According to HISS, Sb on Hf's site in HfZrO4 (Pc) (net spin 0 μB at charge +1 and 1 μB at charge 0) (remark: one charge is never the lowest (negative U); the host also self-traps holes; such barriers missed their lab check, and real ones can be far lower) has a classical capture barrier from the configuration-coordinate curves (hole capture at charge 0) of 1.84 eV and a Marcus capture barrier (hole capture at charge 0) of 0.98 eV.

At the HSE06 level, the Cu$_{Ti}$ defect in anatase TiO$_2$ (total magnetization (μB): 2 for q = -1, 1 for q = -2) (remark: the carrier changes its orbital on the way; from an extrapolated curve; such barriers missed their lab check, and real ones can be far lower) shows a classical capture barrier from the configuration-coordinate curves (electron capture at charge -1) of 0.23 eV.

According to DD-r²SCAN, Si on Hf's site next to Si on Hf's site in monoclinic HfO2 (P21/c) (net spin 0 μB at charge 0 and 1 μB at charge -1) (remark: one charge is never the lowest (negative U); one vibration describes it poorly; from an extrapolated curve; such barriers missed their lab check, and real ones can be far lower) has a classical capture barrier from the configuration-coordinate curves (electron capture at charge 0) of 0.42 eV and a Marcus capture barrier (electron capture at charge 0) of 0.18 eV.

At the HISS level, the Hg$_{Sn}$ defect in rutile SnO$_2$ (P4$_2$/mnm) (total magnetization (μB): 1 for q = +1, 2 for q = 0) (remark: such barriers missed their lab check, and real ones can be far lower) shows a classical capture barrier from the configuration-coordinate curves (electron capture at charge +1) of 0.74 eV, a Marcus capture barrier (electron capture at charge +1) of 1.05 eV, a classical capture barrier from the configuration-coordinate curves (hole capture at charge 0) of 0.00 eV and a Marcus capture barrier (hole capture at charge 0) of 0.00 eV.

At the HISS level, the C$_{O}$-v$_{O}$ complex in α-quartz SiO$_2$ (total magnetization (μB): 0 for q = +2, 1 for q = +1) (remark: an unsure charge correction; such barriers missed their lab check, and real ones can be far lower) shows a classical capture barrier from the configuration-coordinate curves (hole capture at charge +1) of 0.05 eV and a Marcus capture barrier (hole capture at charge +1) of 0.02 eV.

At the r²SCAN level, the C$_{Si}$-Cl$_{C}$ complex in 4H-SiC (P6$_3$mc) (hk pair with h on the C sublattice and k on the Si sublattice, net magnetic moment 0 μB when the charge is +1 and 1 μB when it is 0) (remark: depends on the cell's size; such barriers missed their lab check, and real ones can be far lower) shows a classical capture barrier from the configuration-coordinate curves (hole capture at charge 0) of 2.23 eV.

At the HISS level, the N$_{O}$ defect in bixbyite Y$_2$O$_3$ (total spin moment of 1 μB in the +4 charge state and 2 μB in the +3 charge state, with a metastable structure in the +3 charge state) (remark: it has rearranged away from the named sites; one charge is never the lowest (negative U); a lower electronic state was found; the host also self-traps holes; such barriers missed their lab check, and real ones can be far lower) shows a classical capture barrier from the configuration-coordinate curves (hole capture at charge +3) of 1.37 eV and a Marcus capture barrier (hole capture at charge +3) of 1.17 eV.

According to DD-r²SCAN, the N$_{O}$ defect in m-ZrO$_2$ (3-coordinate O site, mean O–Zr bond length 2.09 Å, spin-only moments 0 μB (charge +3) and 1 μB (charge +2), charge +2 in a higher-lying local minimum) (remark: one charge is never the lowest (negative U); the spin is unsure; a lower electronic state was found; the carrier changes its orbital on the way; one vibration describes it poorly; the host also self-traps holes; such barriers missed their lab check, and real ones can be far lower) has a classical capture barrier from the configuration-coordinate curves (hole capture at charge +2) of 0.01 eV and a Marcus capture barrier (hole capture at charge +2) of 0.10 eV.

According to HISS, the Mg$_{In}$-v$_{In}$ complex in bixbyite In$_2$O$_3$ (6-fold O-coordinated In site (mean distance 2.18 Å) and 6-fold O-coordinated In site (mean distance 2.19 Å), total magnetic moment 3 μB for q = +1 and 2 μB for q = 0) (remark: the same atoms are lower as another defect; from an extrapolated curve; such barriers missed their lab check, and real ones can be far lower) has a classical capture barrier from the configuration-coordinate curves (electron capture at charge +1) of 0.22 eV.

According to HSE06, the Sn$_{C}$-H$_{i}$ complex in diamond (C) (total magnetization (μB): 1 for q = 0, 0 for q = -1) (remark: the pair isn't bound at some charges; from an extrapolated curve; such barriers missed their lab check, and real ones can be far lower) has a classical capture barrier from the configuration-coordinate curves (electron capture at charge 0) of 2.03 eV.

According to r²SCAN, the Ta$_{Al}$ defect in alpha-Al$_2$O$_3$ (total magnetization (μB): 0 for q = +2, 1 for q = +1) (remark: from an extrapolated curve; such barriers missed their lab check, and real ones can be far lower) has a classical capture barrier from the configuration-coordinate curves (electron capture at charge +2) of 1.17 eV.

At the HISS level, Mn on Ti's site in tetragonal SrTiO3 (I4/mcm) (net spin 4 μB at charge -1 and 5 μB at charge -2) (remark: the carrier changes its orbital on the way; depends on the cell's size; may include a distortion of the host itself; from an extrapolated curve; such barriers missed their lab check, and real ones can be far lower) shows a classical capture barrier from the configuration-coordinate curves (hole capture at charge -2) of 0.43 eV.

At the r²SCAN level, the Zn$_{Al}$-v$_{N}$ complex in wurtzite AlN (P6$_3$mc) (total magnetization (μB): 0 for q = 0, 1 for q = -1) (remark: such barriers missed their lab check, and real ones can be far lower) shows a classical capture barrier from the configuration-coordinate curves (electron capture at charge 0) of 0.01 eV and a Marcus capture barrier (electron capture at charge 0) of 0.01 eV.

According to HSE06, the P$_{Ge}$-P$_{Ge}$ complex in diamond-cubic Ge (Fd$\bar{3}$m) (total magnetization (μB): 0 for q = +2, 1 for q = +1) (remark: the pair isn't bound at some charges; from an extrapolated curve; such barriers missed their lab check, and real ones can be far lower) has a classical capture barrier from the configuration-coordinate curves (electron capture at charge +2) of 0.11 eV, a Marcus capture barrier (electron capture at charge +2) of 0.03 eV and a Marcus capture barrier (hole capture at charge +1) of 0.02 eV.

According to r²SCAN, the C$_{La}$ defect in hexagonal La$_2$O$_3$ (P$\bar{3}$m1) (total spin moment of 3 μB in the +4 charge state and 2 μB in the +3 charge state, with a metastable structure in the +3 charge state) (remark: it has rearranged away from the named sites; the same atoms are lower as another defect; the spin is unsure; one charge would lose its carrier to a band; the host also self-traps holes; from an extrapolated curve; such barriers missed their lab check, and real ones can be far lower) has a classical capture barrier from the configuration-coordinate curves (hole capture at charge +3) of 0.25 eV and a Marcus capture barrier (hole capture at charge +3) of 0.25 eV.

According to HISS, the Zn$_{Si}$-O$_{i}$ complex in c-Si (total magnetization (μB): 1 for q = -1, 0 for q = -2) (remark: the pair isn't bound at some charges; one vibration describes it poorly; such barriers missed their lab check, and real ones can be far lower) has a classical capture barrier from the configuration-coordinate curves (electron capture at charge -1) of 0.03 eV, a Marcus capture barrier (electron capture at charge -1) of 0.01 eV and a Marcus capture barrier (hole capture at charge -2) of 0.48 eV.

At the r²SCAN level, the Al$_{Ga}$-v$_{Ga}$ complex in wurtzite GaN (total magnetization (μB): 3 for q = 0, 2 for q = -1) (remark: the spin is unsure; from an extrapolated curve; such barriers missed their lab check, and real ones can be far lower) shows a classical capture barrier from the configuration-coordinate curves (electron capture at charge 0) of 1.04 eV.

According to HISS, C on Si's site in β-Si3N4 (P63/m) (net spin 0 μB at charge -2 and 1 μB at charge -3) (remark: one charge is never the lowest (negative U); one vibration describes it poorly; the carrier changes its orbital on the way; such barriers missed their lab check, and real ones can be far lower) has a classical capture barrier from the configuration-coordinate curves (electron capture at charge -2) of 1.07 eV.

According to HSE06, C on O's site next to interstitial H in beta-Ga2O3 (C2/m) (on the O site with 3 Ga neighbours at a mean 1.91 Å, net spin 0 μB at charge +1 and 1 μB at charge 0, in a metastable form at charge +1) (remark: a lower electronic state was found; one charge is never the lowest (negative U); one vibration describes it poorly; the host also self-traps holes; such barriers missed their lab check, and real ones can be far lower) has a classical capture barrier from the configuration-coordinate curves (hole capture at charge 0) of 0.02 eV.

According to HISS, Ga on As's site next to a vacancy of As in zinc-blende GaAs (F-43m) (net spin 0 μB at charge +1 and 1 μB at charge 0, in a metastable form at charge 0) (remark: from an extrapolated curve; such barriers missed their lab check, and real ones can be far lower) has a classical capture barrier from the configuration-coordinate curves (electron capture at charge +1) of 0.03 eV.

At the HISS level, the Cu$_{Ge}$ defect in rutile GeO$_2$ (P4$_2$/mnm) (total magnetization (μB): 3 for q = 0, 2 for q = -1) (remark: the carrier changes its orbital on the way; from an extrapolated curve; such barriers missed their lab check, and real ones can be far lower) shows a classical capture barrier from the configuration-coordinate curves (hole capture at charge -1) of 0.02 eV.